DFT results

hydroxylated β-Ga2O3(010), with 5.8 terminal OH and 5.8 bridging OH per nm², Si atom (in Cl5Si2; bonded to 2 Cl and Si, and to 2 O of the surface) of the adsorbed product of the step O-H* + Si2Cl6 → O-Si(SiCl3)Cl2* + HCl (SiCl3 = trichlorosilyl), coverage 0.73 per nm² by r2SCAN on r2SCAN+rVV10 geometries (remark: the product may have lower forms) => Bader charge of Si (ground state) 2.56 e, Bader charge of Si (with the core hole, counting its charge) 1.72 e, adsorbate's gain of Bader electrons with the core hole (which overstates the charge transfer) 0.37
CoSi2(111) (bare, Si-Co-Si termination), surface Si atom (bonded to 3 Co and 2 Si, and to Cl and W of the adsorbate; 0.1 Å above the adsorbate-free surface's top heavy atom) beside reacted WOCl4 (split into Cl2OW (on Co and Si), Cl (on Si) and Cl (on Co and Si)), adsorbate coverage of 0.91 per nm² by r2SCAN on r2SCAN+rVV10 geometries (remark: other products may be lower) => Bader charge of Si (ground state) 0.74 e, Bader charge of Si (with the core hole, counting its charge) -0.13 e
bare hexagonal La2O3(0001), Si atom (bonded to 3 C and Cl) of intact adsorbed SiMe3Cl, coverage 0.83 per nm² by r2SCAN on r2SCAN+rVV10 geometries (remark: at best metastable, as a reacted form is lower) => Bader charge of Si (ground state) 2.80 e
bare TiN(100) surface, Si atom (bonded to 2 H, and to N of the surface) of intact adsorbed SiH2, adsorbate coverage of 0.86 per nm² by r2SCAN on r2SCAN+rVV10 geometries => Bader charge of Si (ground state) 1.45 e, Bader charge of Si (with the core hole, counting its charge) 0.94 e, adsorbate's gain of Bader electrons with the core hole (which overstates the charge transfer) 0.91
clean (0001) surface of β-Si3N4, surface Si atom (bonded to 4 N; 0.2 Å below the adsorbate-free surface's top heavy atom) beside reacted SF6 (split into F2S (on N) and 4 × F (on Si)), adsorbate coverage of 0.67 per nm² by r2SCAN on r2SCAN+rVV10 geometries (remark: the surface is metastable, as it has a lower form; other products may be lower) => Bader charge of Si (ground state) 3.09 e, Bader charge of Si (with the core hole, counting its charge) 3.09 e
vanadium mononitride (VN) [P-6m2], Si at an interstitial site by r²SCAN => Bader charge of Si 1.82 e, magnetic moment of Si 0 μB, relaxation volume 15.0 Å³, shortest Si-N distance 1.69 Å
amorphous SiO2 MIM capacitor with Pt(111) electrodes, Si atom (bonded to 4 O at 1.61 to 1.62 Å; 4.3 Å into the amorphous SiO2 from the electrode's outer plane) in a stack by r²SCAN (remark: one small model of the interface; the stack has a lower, rebuilt form) => Bader charge of Si (ground state) 3.37 e, gain of electrons on the atom with a core hole (in the bands within about 1 eV of the Fermi level) 0.00
AuAl2 [Fm-3m], Si migration by the vacancy mechanism, on Al's site, paired with a vacancy of Al by r²SCAN => Bader charge of Si (at the transition state) 0.43 e, magnetic moment of Si (at the transition state) 0 μB, relaxation volume (at the transition state) 0.0 Å³, shortest Si-Au distance (at the transition state) 2.39 Å, shortest Si-Al distance (at the transition state) 2.95 Å
bare 2×2 adatom–rest-atom reconstructed (111) face of Si, surface Si atom (bonded to 3 Si, and to Si of the adsorbate; 1.1 Å below the adsorbate-free surface's top heavy atom) beside reacted SiCl4 (split into Cl3Si (on Si) and Cl (on Si)), adsorbate coverage of 0.65 per nm² by r2SCAN on r2SCAN+rVV10 geometries (remark: the real surface's full reconstruction is left out; other products may be lower) => Bader charge of Si (ground state) 0.29 e, Bader charge of Si (with the core hole, counting its charge) -1.53 e
bare Pt(111), Si atom (bonded to 3 C and Cl) of intact adsorbed SiMe3Cl, coverage 0.94 per nm² by r2SCAN on r2SCAN+rVV10 geometries (remark: at best metastable, as a reacted form is lower) => Bader charge of Si (ground state) 2.79 e, Bader charge of Si (with the core hole, counting its charge) 1.87 e, adsorbate's gain of Bader electrons with the core hole (which overstates the charge transfer) 0.38
SiO2 (amorphous, 4.1 surface OH per nm²), Si atom (in CH4Si; bonded to H and C, and to 2 O of the surface) of the adsorbed product of the step O-H* + O-SiH2Me* → (O)2SiHMe* + H2 (earlier: SiH3Me binds at O-H and loses H as H2), adsorbate coverage of 0.69 per nm² by r2SCAN on r2SCAN+rVV10 geometries (remark: one small patch, and a learned potential made the glass; the surface is metastable, as it has a lower form; the product may have lower forms) => Bader charge of Si (ground state) 2.99 e, Bader charge of Si (with the core hole, counting its charge) 2.58 e, adsorbate's gain of Bader electrons with the core hole (which overstates the charge transfer) 0.40
bare GaAs(110), Si atom (bonded to 4 O) of intact adsorbed Si(OEt)4, coverage 0.74 per nm² by r2SCAN on r2SCAN+rVV10 geometries => Bader charge of Si (ground state) 3.20 e, Bader charge of Si (with the core hole, counting its charge) 3.38 e, adsorbate's gain of Bader electrons with the core hole (which overstates the charge transfer) 0.19
distorted cubic TaN(100) without adsorbates, Si atom (bonded to 3 H and Si) of intact adsorbed Si2H6, adsorbate coverage of 0.65 per nm² by r2SCAN on r2SCAN+rVV10 geometries (remark: the thin slab distorts; the surface is metastable, as it has a lower form; at best metastable, as a reacted form is lower) => Bader charge of Si (ground state) 1.96 e, Bader charge of Si (with the core hole, counting its charge) 0.72 e, adsorbate's gain of Bader electrons with the core hole (which overstates the charge transfer) 0.71
Mo2C [Pbcn], interstitial Si by r²SCAN => Bader charge of Si 0.46 e, magnetic moment of Si 0 μB, relaxation volume 13.7 Å³, shortest Si-C distance 2.02 Å, shortest Si-Mo distance 2.29 Å